Ir(C2H4)2Cp adsorbed on Ir(100)
functional: rev-vdW-DF2
closest C(ads)–Ir(surf) contact: 2.17 Å
longest Ir–C bond in the adsorbed species: 2.39 Å
d_max(C-C) within the adsorbate: 1.51 Å